- HfSeTe in F-43m, #216: PET-OMAD-S (machine-learned potential) longitudinal speed of sound in a polycrystal 2.855 km/s, transverse speed of sound in a polycrystal 1.633 km/s, elastic Debye temperature 179.2 K
- BaSr$_2$Zn in I4/mmm, #139: HSE06 longitudinal speed of sound in a polycrystal 2.862 km/s, transverse speed of sound in a polycrystal 1.735 km/s, elastic Debye temperature 160.1 K
- Cu$_4$RhTa in F-43m, #216: PET-OMat-S (machine-learned potential) longitudinal speed of sound in a polycrystal 4.966 km/s, transverse speed of sound in a polycrystal 2.556 km/s, elastic Debye temperature 363.2 K
- GeIrPt in F-43m, #216: PET-OMat-S (machine-learned potential) longitudinal speed of sound in a polycrystal 4.338 km/s, transverse speed of sound in a polycrystal 2.117 km/s, elastic Debye temperature 278.4 K
- ZnCdSi2P3As in P1: HSE06 longitudinal speed of sound in a polycrystal 6.036 km/s, transverse speed of sound in a polycrystal 3.438 km/s, elastic Debye temperature 413.8 K
- AuNaTe in F-43m, #216: PBEsol longitudinal speed of sound in a polycrystal 2.578 km/s, transverse speed of sound in a polycrystal 0.711 km/s, elastic Debye temperature 82.43 K
- O$_8$Pt$_3$Sn in C2/m, #12: PBEsol longitudinal speed of sound in a polycrystal 5.608 km/s, transverse speed of sound in a polycrystal 2.917 km/s, elastic Debye temperature 436.4 K
- Sc3ZrO in Pm-3m: PET-OMAD-S (machine-learned potential) longitudinal speed of sound in a polycrystal 5.338 km/s, transverse speed of sound in a polycrystal 2.654 km/s, elastic Debye temperature 339.0 K